According to r²SCAN, ordered MgS0.25Se0.5Te0.25 (I-42m, no. 121) has an average electron effective mass of 0.24 m_e.